Computed values

Task: estimate the DFT-HSE06 result for Ba₂Zn₄Ga₃Ge in C222.
Answer: density of states N(E) averaged over approximately E_F ± 0.4 eV 0.386 states/eV per atom